| Crystal | System | Method | Remark | Mean ICOHP per I-Si bond, added I with 1 Si neighbors [eV] | ICOBI_avg (I–Si) for added I with 1 I–Si bonds |
|---|---|---|---|---|---|
| Si(100)-(2×1), with one H on each dimer atom, after replacing 0.8 H per nm² by I | 1.18 nm² cell | r2SCAN+rVV10 | from a provisional projection | -5.29 | 0.93 |
| otherwise bare NiSi(010) slab (Pnma, with b the smallest lattice parameter) carrying 0.9 I adatoms per nm² | surface area of 1.13 nm² per cell | r2SCAN+rVV10 | from a provisional projection; the starting surface has a lower form | -4.91 | 0.84 |